Simulation summary

| crystal | theory | shortest adsorbate-to-substrate C–W bond distance [Å] | shortest adsorbate-to-substrate O–W bond distance [Å] | shortest adsorbate-to-substrate H–W bond distance [Å] | length of the longest C-C bond within the adsorbed species [Å] | C–O bond length in the adsorbate [Å] | C–H bond length in the adsorbate [Å] |
|---|---|---|---|---|---|---|---|
| CCH₂CH₂CH(O)CHC on the (110) surface of tungsten | rev-vdW-DF2 | 2.04 | 2.09 | 2.12 | 1.54 | 1.45 | 1.16 |